Computed values

amorphous SiO2 film surface with an areal OH density of 4.1/nm², tricarbonyl(trimethylenemethane)ruthenium adsorbed on a full inhibitor layer of (dimethylamino)dimethyl(3,3,3-trifluoropropyl)silane (bound by SiMe2(C2H4CF3)(NMe2) + H* → SiC5H10F3* + C2H7N; 2.1 per nm²), A = 1.45 nm², P = 10 Pa; transition-state theory on ωB97M-V//r2SCAN+rVV10 (remark: not checked against measurements; one patch of a glass that a learned potential made; the slab has a lower form; with estimated vibrations); log10(equilibrium coverage) of the molecularly adsorbed species at 250 °C, as a fraction of sites and with reactions neglected -8.2
clean Ru(0001), reaction Al(iBu)3 → C12H26Al* + H* (by C-H scission; Al(iBu)3 = triisobutylaluminium) at a full inhibitor layer of butanethiol (bound by BuSH → C4H9S* + ½ H2; 5.7 per nm²), 1.57 nm² periodic slab model; optB88-vdW//r2SCAN+rVV10 (remark: not checked against measurements; from a constrained structure, not a true saddle; the inhibitors move aside, over an unknown barrier); apparent activation energy relative to the separated reactants 3.03 eV; activation energy from the adsorbed state 4.02 eV; change in transition-state energy on inhibition, inhibited minus uninhibited, most favourable site on each surface 5.10 eV
clean Cu(111), reaction RuO4 → RuO3* + O* at a full inhibitor layer of isopropanol (bound by iPrOH → C3H7O* + ½ H2; 3.4 per nm²), A = 1.48 nm², P = 10 Pa; transition-state theory on optB88-vdW//r2SCAN+rVV10 (remark: not checked against measurements; the inhibitors move aside, over an unknown barrier; the product can fall back, so it assumes a further step that takes 1 s; with estimated vibrations); log10(r_net / s⁻¹) per site at 150 °C, competing reactions neglected -2.8; log10(r_net / s⁻¹) per site at 250 °C, competing reactions neglected -2.2; log10(r_net / s⁻¹) per site at 350 °C, competing reactions neglected -1.7
W(110) with a (2×1) overlayer of 0.5 ML O in threefold hollow sites, bis(ethylcyclopentadienyl)ruthenium adsorbed on a full inhibitor layer of (dimethylamino)trimethylsilane (bound by SiMe3(NMe2) → SiC3H9* + C2H6N*; 1.2 per nm²), less one molecule per cell,, A = 1.70 nm², P = 10 Pa; transition-state theory on r2SCAN+rVV10 (remark: not checked against measurements; with estimated vibrations); log10(equilibrium coverage) of the molecularly adsorbed species at 250 °C, as a fraction of sites and with reactions neglected -4.0
clean TiN(100), bis(ethylcyclopentadienyl)ruthenium adsorbed on a full inhibitor layer of diethyl disulfide (bound by Et2S2 → 2 C2H5S*; 2.8 per nm²), A = 1.78 nm², P = 10 Pa; transition-state theory on rev-vdW-DF2//r2SCAN+rVV10 (remark: not checked against measurements; its electronic state is in doubt; with estimated vibrations); log10(equilibrium coverage) of the molecularly adsorbed species at 250 °C, as a fraction of sites and with reactions neglected -9.9
NH2/H-terminated Si(100)-(2×1) (one of each per dimer, all NH2 on the same side of the dimer row), reaction Ru(dmbd)(CO)3 → Ru(dmbd)(CO)2* + CO (Ru(dmbd)(CO)3 = tricarbonyl(2,3-dimethylbutadiene)ruthenium), A = 1.18 nm², P = 10 Pa; transition-state theory on HSE06-D3(BJ)//r2SCAN+rVV10 (remark: r2SCAN+rVV10 missed its lab check on sticking probabilities); log10(r_net / s⁻¹) per site at 150 °C, competing reactions neglected -13.4; log10(r_net / s⁻¹) per site at 250 °C, competing reactions neglected -11.0; log10(r_net / s⁻¹) per site at 350 °C, competing reactions neglected -9.4; log10(r_net / s⁻¹) per site at 450 °C, competing reactions neglected -8.2
aminated monoclinic HfO2(001), with 3.8 bridging NH2 and 3.8 bridging OH per nm², reaction Mo(CO)6 → MoC6O6* (in which its C bonds to the surface's O), 1.06 nm² cell; ωB97M-V//r2SCAN+rVV10 (remark: r2SCAN+rVV10 missed its lab check on barriers; the slab has a lower form); activation energy from the adsorbed state 0.73 eV; apparent activation energy relative to the separated reactants 0.03 eV
amorphous Al2O3 with 7.2 OH per nm² on which Ru(chd)(CO)3 has adsorbed as Ru(chd)(CO)2* with release of CO, H2 adsorbed, 1.11 nm² periodic slab model; optB88-vdW//r2SCAN+rVV10 (remark: not checked against measurements; one patch of a glass that a learned potential made; the slab has a lower form); molecular E_ads, negative for exothermic adsorption -0.13 eV
Co(0001), with a full layer of H in fcc hollows, Mo(CO)6 adsorbed, 0.84 nm² cell; transition-state theory on r2SCAN+rVV10 (remark: not checked against measurements; another reaction may be faster); log10[k_des,mol (s⁻¹)] at 150 °C 12.3
a-Si3N4 surface bearing 4.3 NH2 groups and 4.3 NH groups per nm², reaction NH2* + APTES → C9H22NO3Si* + NH3 (APTES = (3-aminopropyl)triethoxysilane), A = 1.16 nm², P = 10 Pa; transition-state theory on rev-vdW-DF2//r2SCAN+rVV10 (remark: this method missed its lab check on sticking probabilities; a higher saddle may lie on the way; crowded by its periodic images; its edge-sharing tetrahedra may be unusually reactive; one patch of a glass that a learned potential made; the slab has a lower form); log10(r_net / s⁻¹) per site at 150 °C, competing reactions neglected -8.9; log10(r_net / s⁻¹) per site at 250 °C, competing reactions neglected -8.0; log10(r_net / s⁻¹) per site at 350 °C, competing reactions neglected -7.4; log10(r_net / s⁻¹) per site at 450 °C, competing reactions neglected -6.9
amorphous Si2N2O with surface coverages of 1.7 nm⁻² for NH2, 3.4 nm⁻² for OH and 3.4 nm⁻² for NH, reaction O-[C3H9Si]* + Ru(EtCp)2 → O-Ru(EtCp)* + [C3H9Si]EtCp (Ru(EtCp)2 = bis(ethylcyclopentadienyl)ruthenium) at a full inhibitor layer of (dimethylamino)trimethylsilane (bound by SiMe3(NMe2) + H* → SiC3H9* + C2H7N; 2.5 per nm²), A = 1.18 nm², P = 10 Pa; transition-state theory on r2SCAN+rVV10 (remark: not checked against measurements; from a constrained structure, not a true saddle; its edge-sharing tetrahedra may be unusually reactive; one patch of a glass that a learned potential made; the final products' energy is unknown; the slab has a lower form; with estimated vibrations); log10(r_net / s⁻¹) per site at 150 °C, competing reactions neglected -58.3; log10(r_net / s⁻¹) per site at 250 °C, competing reactions neglected -47.5; log10(r_net / s⁻¹) per site at 350 °C, competing reactions neglected -40.1
hexagonal La2O3(0001) surface with a hydroxyl density of 10.0 OH/nm², reaction [C6H6N]* + MoCl5 → Cl* + [C6H6N]MoCl4 at a full inhibitor layer of aniline (bound by aniline + OH* → C6H6N* + H2O; 3.3 per nm²), less one molecule per cell,, 1.20 nm² periodic slab model; HSE06-D3(BJ)//r2SCAN+rVV10 (remark: not checked against measurements; the slab has a lower form; the surface has many forms, and lower ones may exist); overall energy change of reaction from isolated reactants to isolated products -1.31 eV